DFT results

r2SCAN run on Hf5Ga3S (space group P63/mcm) finished: occupation n_5d per Hf atom = 3.0, mean energy of the filled hafnium 5d states measured from the Fermi level = -2.32 eV, occupation n_4s per Ga atom = 1.1, mean energy of the filled gallium 4s states measured from the Fermi level = -6.72 eV, occupation n_4p per Ga atom = 2.5, mean energy of the filled gallium 4p states measured from the Fermi level = -2.34 eV
r2SCAN run on orthorhombic BaInF5 (space group Pmc2_1) finished: occupation n_2p per F atom = 5.7, centre of gravity of the occupied F 2p states with respect to the top of the valence band = -1.65 eV
r²SCAN+rVV10 run on monoclinic Ba3GaAs (space group C2/m) finished: occupation n_5p per Ba atom = 6.0, mean energy of the filled barium 5p states measured from the Fermi level = -14.21 eV, occupation n_4s per Ga atom = 1.4, mean energy of the filled gallium 4s states measured from the Fermi level = -5.56 eV, occupation n_4p per Ga atom = 2.9, occupation n_4s per As atom = 1.8
r2SCAN run on YNi2GeP (space group I4mm) finished: occupation n_4d per Y atom = 2.2, mean energy of the filled yttrium 4d states measured from the Fermi level = -3.19 eV, occupation n_3d per Ni atom = 8.9, mean energy of the filled nickel 3d states measured from the Fermi level = -2.26 eV, occupation n_4s per Ge atom = 1.4, mean energy of the filled germanium 4s states measured from the Fermi level = -9.55 eV
r2SCAN run on Au6ZnGa2 (space group C2/m) finished: occupation n_4p per Ga atom = 2.3, mean energy of the filled gallium 4p states measured from the Fermi level = -4.19 eV
r2SCAN run on orthorhombic BaPdIn3 (space group Cmcm) finished: occupation n_5p per Ba atom = 5.9, mean energy of the filled barium 5p states measured from the Fermi level = -13.63 eV, occupation n_4d per Pd atom = 9.4, mean energy of the filled palladium 4d states measured from the Fermi level = -2.85 eV, occupation n_5s per In atom = 1.2, mean energy of the filled indium 5s states measured from the Fermi level = -5.27 eV
r2SCAN run on tetragonal Y2Ir3GaSi4 (space group P-4m2) finished: occupation n_4p per Ga atom = 2.3, mean energy of the filled gallium 4p states measured from the Fermi level = -4.74 eV, occupation n_3p per Si atom = 2.8, mean energy of the filled silicon 3p states measured from the Fermi level = -4.21 eV
r2SCAN run on orthorhombic Co4NiPt (space group Pmmm) finished: occupation n_3d per Co atom = 7.7, mean energy of the filled cobalt 3d states measured from the Fermi level = -2.87 eV, occupation n_3d per Ni atom = 8.8, mean energy of the filled nickel 3d states measured from the Fermi level = -2.44 eV, occupation n_5d per Pt atom = 9.0, mean energy of the filled platinum 5d states measured from the Fermi level = -4.10 eV
r2SCAN run on hexagonal Ba4SrAl5Sn (space group P-6m2) finished: occupation n_5p per Sn atom = 4.3, mean energy of the filled tin 5p states measured from the Fermi level = -0.98 eV
r2SCAN run on hexagonal RhB finished: occupation n_4d per Rh atom = 8.1, mean energy of the filled rhodium 4d states measured from the Fermi level = -3.88 eV, occupation n_2p per B atom = 2.3, mean energy of the filled boron 2p states measured from the Fermi level = -5.69 eV
r²SCAN+rVV10 run on C10H11ClN2OS (space group P-1) finished: occupation n_2p per C atom = 2.7, centre of gravity of the occupied C 2p states with respect to the top of the valence band = -5.11 eV, occupation n_1s per H atom = 0.7, centre of gravity of the occupied H 1s states with respect to the top of the valence band = -6.11 eV, occupation n_2p per O atom = 4.6, centre of gravity of the occupied O 2p states with respect to the top of the valence band = -3.97 eV
r2SCAN run on tetragonal NbV4Ir5 (space group P4/mmm) finished: occupation n_4d per Nb atom = 4.2, mean energy of the filled niobium 4d states measured from the Fermi level = -2.69 eV, occupation n_3d per V atom = 3.8, mean energy of the filled vanadium 3d states measured from the Fermi level = -2.36 eV, occupation n_5d per Ir atom = 7.9, mean energy of the filled iridium 5d states measured from the Fermi level = -3.57 eV
r2SCAN run on orthorhombic Ba3Ga4Sn4 (space group Immm) finished: occupation n_5p per Ba atom = 6.0, mean energy of the filled barium 5p states measured from the Fermi level = -14.19 eV, occupation n_4s per Ga atom = 1.2, mean energy of the filled gallium 4s states measured from the Fermi level = -6.92 eV, occupation n_4p per Ga atom = 2.5, mean energy of the filled gallium 4p states measured from the Fermi level = -3.23 eV
r2SCAN run on orthorhombic La2Ni8RhAl (space group Cmmm) finished: occupation n_4d per Rh atom = 8.4, mean energy of the filled rhodium 4d states measured from the Fermi level = -2.61 eV, occupation n_3p per Al atom = 2.4, mean energy of the filled aluminum 3p states measured from the Fermi level = -3.32 eV
r2SCAN run on Ba2Rh5Sb4 (space group Fmmm) finished: occupation n_5p per Ba atom = 6.0, mean energy of the filled barium 5p states measured from the Fermi level = -13.76 eV, occupation n_4d per Rh atom = 8.6, mean energy of the filled rhodium 4d states measured from the Fermi level = -2.51 eV, occupation n_5s per Sb atom = 1.6, mean energy of the filled antimony 5s states measured from the Fermi level = -10.23 eV
r²SCAN+U run on cubic Tl2ZnCoF6 (space group Fm-3m) finished: occupation n_3d per Co atom = 7.1, centre of gravity of the occupied Co 3d states with respect to the top of the valence band = -2.20 eV, occupation n_2p per F atom = 5.7, centre of gravity of the occupied F 2p states with respect to the top of the valence band = -3.45 eV
r2SCAN run on monoclinic YCuGa (space group C2/m) finished: occupation n_4p per Ga atom = 2.6, mean energy of the filled gallium 4p states measured from the Fermi level = -2.32 eV
r2SCAN run on hexagonal Rb2Ni3S4 (space group P6_3/mmc) finished: occupation n_4p per Rb atom = 6.0, centre of gravity of the occupied Rb 4p states with respect to the top of the valence band = -11.55 eV, occupation n_3d per Ni atom = 8.7, centre of gravity of the occupied Ni 3d states with respect to the top of the valence band = -1.54 eV, occupation n_3p per S atom = 4.8, centre of gravity of the occupied S 3p states with respect to the top of the valence band = -3.70 eV
r2SCAN run on tetragonal Sr2Ni4ZnAs3 (space group P-4m2) finished: occupation n_3d per Ni atom = 9.0, mean energy of the filled nickel 3d states measured from the Fermi level = -1.82 eV, occupation n_3d per Zn atom = 10, mean energy of the filled zinc 3d states measured from the Fermi level = -7.65 eV, occupation n_4s per As atom = 1.7, mean energy of the filled arsenic 4s states measured from the Fermi level = -11.69 eV
r²SCAN+rVV10 run on rhombohedral Y6Te3Se2 (space group R-3m) finished: occupation n_4p per Se atom = 4.5, mean energy of the filled selenium 4p states measured from the Fermi level = -5.12 eV
r²SCAN+rVV10 run on monoclinic C6H6N2O2 (space group P2_1/c) finished: occupation n_2p per C atom = 2.5, centre of gravity of the occupied C 2p states with respect to the top of the valence band = -5.43 eV, occupation n_1s per H atom = 0.6, centre of gravity of the occupied H 1s states with respect to the top of the valence band = -6.89 eV, occupation n_2p per O atom = 4.7, centre of gravity of the occupied O 2p states with respect to the top of the valence band = -2.86 eV
r2SCAN run on tetragonal SrRhPdSn2 (space group P4/nmm) finished: occupation n_5p per Sn atom = 2.9, mean energy of the filled tin 5p states measured from the Fermi level = -2.91 eV
r2SCAN run on tetragonal CaY2Rh2 (space group P4/mbm) finished: occupation n_4d per Y atom = 2.0, mean energy of the filled yttrium 4d states measured from the Fermi level = -2.16 eV, occupation n_4d per Rh atom = 8.6, mean energy of the filled rhodium 4d states measured from the Fermi level = -2.22 eV
r2SCAN run on triclinic Bi3O2(AsO4)2 (space group P-1) finished: occupation n_4p per As atom = 1.2, centre of gravity of the occupied As 4p states with respect to the top of the valence band = -4.80 eV, occupation n_2p per O atom = 5.0, centre of gravity of the occupied O 2p states with respect to the top of the valence band = -2.49 eV
r2SCAN run on orthorhombic V12Ge3P (space group Pmmm) finished: occupation n_3p per P atom = 3.8, mean energy of the filled phosphorus 3p states measured from the Fermi level = -4.86 eV
r2SCAN run on NiPt (space group I41/amd) finished: occupation n_3d per Ni atom = 8.7, mean energy of the filled nickel 3d states measured from the Fermi level = -2.08 eV, occupation n_5d per Pt atom = 9.0, mean energy of the filled platinum 5d states measured from the Fermi level = -3.87 eV
r2SCAN run on RTA (RbTiO(AsO4)) finished: occupation n_4p per Rb atom = 6.0, centre of gravity of the occupied Rb 4p states with respect to the top of the valence band = -8.20 eV, occupation n_3d per Ti atom = 1.9, centre of gravity of the occupied Ti 3d states with respect to the top of the valence band = -2.67 eV, occupation n_4s per As atom = 0.5, centre of gravity of the occupied As 4s states with respect to the top of the valence band = -8.10 eV
r2SCAN run on tetragonal Ti5MnIr4 (space group P4/mmm) finished: occupation n_3d per Ti atom = 2.8, mean energy of the filled titanium 3d states measured from the Fermi level = -2.83 eV, occupation n_3d per Mn atom = 6.0, mean energy of the filled manganese 3d states measured from the Fermi level = -1.76 eV, occupation n_5d per Ir atom = 8.0, mean energy of the filled iridium 5d states measured from the Fermi level = -3.81 eV
r2SCAN run on tetragonal Sr2Pd4InSn3 (space group P-4m2) finished: occupation n_5s per Sn atom = 1.5, mean energy of the filled tin 5s states measured from the Fermi level = -7.55 eV, occupation n_5p per Sn atom = 3.0, mean energy of the filled tin 5p states measured from the Fermi level = -2.70 eV
r2SCAN run on tetragonal Co2MoAl (space group P4/mmm) finished: occupation n_3d per Co atom = 7.8, mean energy of the filled cobalt 3d states measured from the Fermi level = -2.54 eV, occupation n_4d per Mo atom = 5.3, mean energy of the filled molybdenum 4d states measured from the Fermi level = -2.97 eV, occupation n_3p per Al atom = 2.5, mean energy of the filled aluminum 3p states measured from the Fermi level = -4.38 eV
r2SCAN run on Na2Pd6P (space group Fm-3m) finished: occupation n_4d per Pd atom = 9.3, mean energy of the filled palladium 4d states measured from the Fermi level = -2.55 eV, occupation n_3p per P atom = 3.3, mean energy of the filled phosphorus 3p states measured from the Fermi level = -5.36 eV
r2SCAN run on tetragonal TaAu3Zn2 (space group P4/mmm) finished: occupation n_5d per Ta atom = 4.1, mean energy of the filled tantalum 5d states measured from the Fermi level = -2.50 eV, occupation n_5d per Au atom = 9.7, mean energy of the filled gold 5d states measured from the Fermi level = -5.26 eV, occupation n_3d per Zn atom = 10, mean energy of the filled zinc 3d states measured from the Fermi level = -7.86 eV